According to r²SCAN, V12Fe5B2 in Amm2 has a formation energy from the elements of -0.26 eV atom⁻¹.

At the r²SCAN level, La5YGe4 in Cc (remark: the magnetic order is undecided) shows a net spin moment of 0.03 Bohr magnetons per atom.

According to r²SCAN+rVV10, Fe2NbSb in P3m1 (remark: the magnetic order is undecided) has a max. atomic moment of 2.90 μB, a volume magnetization μ0M of 0.48 T, an absolute DOS spin polarization at EF of 14 % and a min(E_non-FM) − EFM of 0.0 meV per magnetic atom.

According to r²SCAN, SnRu7O16 in Cmmm has a computed band-gap energy of 0.00 eV.

At the r²SCAN level, NiTh4N4 in P4/nmm shows a shear modulus of 77 GPa and a Young's modulus of elasticity of 201 GPa.

At the r²SCAN level, Ca3SnO4 in P-1 shows a net spin moment of 0.00 Bohr magnetons per atom.

At the r²SCAN level, Ti4Ru3Cu3 in P4/mmm shows a net spin moment of 0.00 Bohr magnetons per atom.

According to r²SCAN+rVV10, NiSe4 in P2_1 has a net spin moment of 0.00 Bohr magnetons per atom.

According to r²SCAN, Ag2Cu3O6 in P-1 has a volumetric mass density of 6.10 g/cc, a formation energy with respect to competing phases of 55 meV atom⁻¹, a crystal binding energy relative to isolated atoms of 3.59 eV atom⁻¹ and a N(EF) of 0.43 per eV per atom.

According to PBEsol, MoCo in P21/m has a B0 of 261 GPa.

According to r²SCAN, Na3Os5Pb2 in P-3 has a volumetric mass density of 10.01 g/cc, a formation energy with respect to competing phases of 203 meV atom⁻¹, a crystal binding energy relative to isolated atoms of 4.87 eV atom⁻¹ and a N(EF) of 0.64 per eV per atom.

According to r²SCAN, Mn(N2H4)(SO4) in Pccn has a B0 of 38 GPa.

At the r²SCAN+U level, Co2IrO4 in Pbca shows a cell volume per atom of 11.2 Å³/atom.

At the r²SCAN+rVV10 level, the (10-17) surface of rhombohedral AgBiSe2 in R-3m shows a surface energy γ of 0.55 J/m^2.

At the r²SCAN+U level, NaFeGa4O8 in P2/m shows a computed band-gap energy of 2.56 eV.

According to r²SCAN, Li2MgCdHfO5 in C2 has a cell volume per atom of 10.7 Å³/atom.